First-principles data

substrate-free ZrO2 film with a thickness of 6 cation layers, cut parallel to the (111) plane of the polar Pca21 crystal, polar axis c, with 1 × (OH⁻ added on the positive face and H⁺ added on the negative face), doped with 1 Si for Zr per 46 Å² cell, dopants in the outermost cation layer at the polarization's positive face / LDA on r2SCAN+rVV10 geometries (remark: the same calculation in r2SCAN+rVV10 missed its lab check) / E_seg (vs. middle of the slab, negative = favorable) -1.562 eV per Si